## F interstitial at the (10-12) twin boundary in WC-type TaN, most stable interstitial site, one solute atom per 0.69 nm²
r2SCAN results
remark: not checked against measurements
ΔE_seg (bulk interstitial reference in TaN, negative = segregation favored): -3.39 eV